Computed values

4H-SiC, Zn atom occupying a Si lattice site (Zn_Si), 4H crystal, h site of the Si sublattice, uncharged defects, spin 2S = 2, n_def = 1×10²⁰ cm⁻³ / r2SCAN + T-matrix and Boltzmann transport (remark: this method missed its lab check; leaves out scattering by the defect's spin or reorientation; rough, as its electronic state depends on the k-points) / defect contribution to the mean phonon scattering rate at 2 THz 0.57 ns⁻¹ / defect contribution to the mean phonon scattering rate at 3 THz 4.3 ns⁻¹ / defect contribution to the mean phonon scattering rate at 4 THz 42 ns⁻¹ / defect contribution to the mean phonon scattering rate at 6 THz 150 ns⁻¹ / defect contribution to the mean phonon scattering rate at 8 THz 92 ns⁻¹ / defect contribution to the mean phonon scattering rate at 12 THz 130 ns⁻¹
cubic In₂O₃, H atom occupying an O lattice site (H_O), q = +1, defect density 1×10²⁰ cm⁻³, without phonon-carrier scattering / r2SCAN + T-matrix and Boltzmann transport (remark: this method missed its lab check on dopants that give free carriers; the defect's scattering is probably a little low; rough, as an atom is too loosely held to be harmonic) / defect contribution to the mean phonon scattering rate at 0.5 THz 0.11 ns⁻¹ / defect contribution to the mean phonon scattering rate at 1 THz 2.3 ns⁻¹ / defect contribution to the mean phonon scattering rate at 1.5 THz 22 ns⁻¹ / defect contribution to the mean phonon scattering rate at 2 THz 89 ns⁻¹ / defect contribution to the mean phonon scattering rate at 3 THz 52 ns⁻¹ / defect contribution to the mean phonon scattering rate at 4 THz 49 ns⁻¹
α-Ga2O3 (R-3c), Sn on Ga's site, charge +1, no free-carrier scattering, 1e20 defects/cm³ / r2SCAN + T-matrix and Boltzmann transport (remark: this method missed its lab check on dopants that give free carriers; the defect's scattering is probably a little low) / defect contribution to the mean phonon scattering rate at 1.5 THz 0.24 ns⁻¹ / defect contribution to the mean phonon scattering rate at 2 THz 0.88 ns⁻¹ / defect contribution to the mean phonon scattering rate at 3 THz 8.0 ns⁻¹ / defect contribution to the mean phonon scattering rate at 4 THz 37 ns⁻¹ / defect contribution to the mean phonon scattering rate at 6 THz 23 ns⁻¹ / defect contribution to the mean phonon scattering rate at 8 THz 54 ns⁻¹
cubic AlAs, In atom occupying an Al lattice site (In_Al), neutral charge state, defect density 1×10²⁰ cm⁻³ / PBEsol (partly with r2SCAN force constants) + T-matrix and Boltzmann transport (remark: the same calculation in r2SCAN missed its lab check) / defect contribution to the mean phonon scattering rate at 0.5 THz 0.032 ns⁻¹ / defect contribution to the mean phonon scattering rate at 1 THz 0.98 ns⁻¹ / defect contribution to the mean phonon scattering rate at 1.5 THz 26 ns⁻¹ / defect contribution to the mean phonon scattering rate at 2 THz 110 ns⁻¹ / defect contribution to the mean phonon scattering rate at 3 THz 35 ns⁻¹ / defect contribution to the mean phonon scattering rate at 4 THz 32 ns⁻¹
zinc-blende GaAs (F-43m), interstitial Fe, charge +1, 3 unpaired electrons, no free-carrier scattering, 1e20 defects/cm³ / r2SCAN + T-matrix and Boltzmann transport (remark: this method missed its lab check on dopants that give free carriers; the defect's scattering is probably a little low; leaves out scattering by the defect's spin or reorientation) / defect contribution to the mean phonon scattering rate at 0.5 THz 0.065 ns⁻¹ / defect contribution to the mean phonon scattering rate at 1 THz 2.6 ns⁻¹ / defect contribution to the mean phonon scattering rate at 1.5 THz 140 ns⁻¹ / defect contribution to the mean phonon scattering rate at 2 THz 48 ns⁻¹ / defect contribution to the mean phonon scattering rate at 3 THz 49 ns⁻¹ / defect contribution to the mean phonon scattering rate at 4 THz 19 ns⁻¹
C (Fd-3m), N on C's site, charge -1, no free-carrier scattering, 1e20 defects/cm³ / r2SCAN + T-matrix and Boltzmann transport (remark: this method missed its lab check on dopants that give free carriers) / defect contribution to the mean phonon scattering rate at 4 THz 0.21 ns⁻¹ / defect contribution to the mean phonon scattering rate at 6 THz 1.2 ns⁻¹ / defect contribution to the mean phonon scattering rate at 8 THz 4.7 ns⁻¹ / defect contribution to the mean phonon scattering rate at 12 THz 48 ns⁻¹ / defect contribution to the mean phonon scattering rate at 16 THz 130 ns⁻¹ / defect contribution to the mean phonon scattering rate at 24 THz 68 ns⁻¹
BN (F-43m), P on B's site, charge +2, no free-carrier scattering, 1e20 defects/cm³ / PBEsol (partly with r2SCAN force constants) + T-matrix and Boltzmann transport (remark: the same calculation in r2SCAN missed its lab check on dopants that give free carriers; the defect's scattering is probably a little low) / defect contribution to the mean phonon scattering rate at 3 THz 0.077 ns⁻¹ / defect contribution to the mean phonon scattering rate at 4 THz 0.26 ns⁻¹ / defect contribution to the mean phonon scattering rate at 6 THz 1.7 ns⁻¹ / defect contribution to the mean phonon scattering rate at 8 THz 7.8 ns⁻¹ / defect contribution to the mean phonon scattering rate at 12 THz 120 ns⁻¹ / defect contribution to the mean phonon scattering rate at 16 THz 85 ns⁻¹
periclase (MgO), C atom occupying a Mg lattice site (C_Mg), defect charge +2, C in a relaxed off-site position, scattering by free carriers excluded, 1e20 defects per cm³ / r2SCAN + T-matrix and Boltzmann transport (remark: this method missed its lab check on dopants that give free carriers; the defect's scattering is probably a little low) / defect contribution to the mean phonon scattering rate at 2 THz 3.8 ns⁻¹ / defect contribution to the mean phonon scattering rate at 3 THz 16 ns⁻¹ / defect contribution to the mean phonon scattering rate at 4 THz 39 ns⁻¹ / defect contribution to the mean phonon scattering rate at 6 THz 220 ns⁻¹ / defect contribution to the mean phonon scattering rate at 8 THz 250 ns⁻¹ / defect contribution to the mean phonon scattering rate at 12 THz 270 ns⁻¹
diamond-cubic Ge (Fd3̄m), interstitial Mg atom (Mgᵢ), q = +2, defect density 1×10²⁰ cm⁻³, without phonon-carrier scattering / PBEsol (partly with r2SCAN force constants) + T-matrix and Boltzmann transport (remark: the same calculation in r2SCAN missed its lab check on dopants that give free carriers; the host's gap nearly or wholly closes in this functional) / defect contribution to the mean phonon scattering rate at 0.5 THz 0.0050 ns⁻¹ / defect contribution to the mean phonon scattering rate at 1 THz 0.12 ns⁻¹ / defect contribution to the mean phonon scattering rate at 1.5 THz 1.6 ns⁻¹ / defect contribution to the mean phonon scattering rate at 2 THz 18 ns⁻¹ / defect contribution to the mean phonon scattering rate at 3 THz 43 ns⁻¹ / defect contribution to the mean phonon scattering rate at 4 THz 110 ns⁻¹
cubic InP (F4̄3m), Cl atom occupying a P lattice site (Cl_P), q = +2, defect density 1×10²⁰ cm⁻³, without phonon-carrier scattering / r2SCAN + T-matrix and Boltzmann transport (remark: this method missed its lab check on dopants that give free carriers; the defect's scattering is probably a little low) / defect contribution to the mean phonon scattering rate at 0.5 THz 0.096 ns⁻¹ / defect contribution to the mean phonon scattering rate at 1 THz 2.9 ns⁻¹ / defect contribution to the mean phonon scattering rate at 1.5 THz 49 ns⁻¹ / defect contribution to the mean phonon scattering rate at 2 THz 49 ns⁻¹ / defect contribution to the mean phonon scattering rate at 3 THz 54 ns⁻¹
cubic BAs, Cu-for-B substitution, charge -2, defect conc. 1E20 cm-3, w/o free-carrier scattering / PBEsol (partly with r2SCAN force constants) + T-matrix and Boltzmann transport (remark: the same calculation in r2SCAN missed its lab check on dopants that give free carriers) / defect contribution to the mean phonon scattering rate at 1.5 THz 0.49 ns⁻¹ / defect contribution to the mean phonon scattering rate at 2 THz 2.3 ns⁻¹ / defect contribution to the mean phonon scattering rate at 3 THz 120 ns⁻¹ / defect contribution to the mean phonon scattering rate at 4 THz 90 ns⁻¹ / defect contribution to the mean phonon scattering rate at 6 THz 57 ns⁻¹ / defect contribution to the mean phonon scattering rate at 8 THz 38 ns⁻¹
wurtzite GaN, Li atom occupying a Ga lattice site (Li_Ga), q = -2, defect density 1×10²⁰ cm⁻³, without phonon-carrier scattering / PBEsol (partly with r2SCAN force constants) + T-matrix and Boltzmann transport (remark: the same calculation in r2SCAN missed its lab check on dopants that give free carriers; the defect's scattering is probably a little low) / defect contribution to the mean phonon scattering rate at 1 THz 0.10 ns⁻¹ / defect contribution to the mean phonon scattering rate at 1.5 THz 0.50 ns⁻¹ / defect contribution to the mean phonon scattering rate at 2 THz 1.5 ns⁻¹ / defect contribution to the mean phonon scattering rate at 3 THz 7.6 ns⁻¹ / defect contribution to the mean phonon scattering rate at 4 THz 34 ns⁻¹ / defect contribution to the mean phonon scattering rate at 6 THz 67 ns⁻¹
wurtzite AlN (P63mc), H on N's site, neutral, H relaxed off the site, like an interstitial beside a vacancy, 1e20 defects/cm³ / HSE06 (partly with r2SCAN force constants) + T-matrix and Boltzmann transport (remark: the same calculation in r2SCAN missed its lab check) / defect contribution to the mean phonon scattering rate at 2 THz 1.9 ns⁻¹ / defect contribution to the mean phonon scattering rate at 3 THz 16 ns⁻¹ / defect contribution to the mean phonon scattering rate at 4 THz 110 ns⁻¹ / defect contribution to the mean phonon scattering rate at 6 THz 140 ns⁻¹ / defect contribution to the mean phonon scattering rate at 8 THz 100 ns⁻¹ / defect contribution to the mean phonon scattering rate at 12 THz 120 ns⁻¹
zinc-blende GeSi (F-43m), B on Ge's site, ordered model, charge -1, no free-carrier scattering, 1e20 defects/cm³ / r2SCAN + T-matrix and Boltzmann transport (remark: this method missed its lab check on dopants that give free carriers; the real, disordered material conducts heat much less well) / defect contribution to the mean phonon scattering rate at 0.5 THz 0.0079 ns⁻¹ / defect contribution to the mean phonon scattering rate at 1 THz 0.13 ns⁻¹ / defect contribution to the mean phonon scattering rate at 1.5 THz 0.68 ns⁻¹ / defect contribution to the mean phonon scattering rate at 2 THz 2.5 ns⁻¹ / defect contribution to the mean phonon scattering rate at 3 THz 26 ns⁻¹ / defect contribution to the mean phonon scattering rate at 4 THz 83 ns⁻¹